Simulation summary

We ran r²SCAN on Al5NiWTi (space group P2) and found that its mean bond length between the W site and its 12 nearest neighbours is 2.743 Å.